Computed values

Task: estimate the r2SCAN result for HfPd6Ti [P4/mmm].
Answer: a-axis lattice constant 3.940 angstrom, cell parameter along the c axis 7.876 angstrom, D_calc 11.75 g cm⁻³, mean distance to the closest neighbouring atom 2.765 angstrom and mean Ti–neighbor distance (12 nearest neighbors) 2.767 angstrom